First-principles data

Within r2SCAN+U, CoSb3(PO4)6 in P1, No. 1 is found to have an average atomic basin volume of cobalt from Bader analysis of 7.2 Å^3, an average atomic basin volume of antimony from Bader analysis of 8.5 Å^3, an average atomic basin volume of phosphorus from Bader analysis of 2.8 Å^3 and an average atomic basin volume of oxygen from Bader analysis of 15.7 Å^3.